DFT results

P for Si in plane 2 (site 2, with 3 Ge and 1 Si as neighbours) at a contact of amorphous Ti0.50(Si,Ge)0.50 on Si0.5Ge0.5, sample 11 by HSE06+SOC → segregation energy E_seg from the bulk -0.576 eV, change in n-type Schottky barrier height -0.816 eV
wide sample 2 of an amorphous Ti0.50Si0.50 contact on Si with Se at interstitial site 1 of the film (neighbours: 2 Ti, 5 Si) by r2SCAN (VASP, relaxed) → segregation energy E_seg from the bulk -2.14 eV, change in n-type Schottky barrier height 0.0638 eV, dopant-induced volume change ΔV 4.03 Å³
sample 11 of the Si/amorphous Ti0.50Si0.50 junction with Si replaced by Sn at site 1 of the film (neighbour shell of 6 Ti and 2 Si) by HSE06+SOC → segregation energy E_seg from the bulk 0.478 eV, change in n-type Schottky barrier height -0.00271 eV
sample 4 of the Si/amorphous Ti0.50Si0.50 junction with Si replaced by As at site 5 of the film (neighbour shell of 7 Ti and 1 Si) by PET-MAD (a learned potential, unrelaxed) → segregation energy E_seg from the bulk -0.478 eV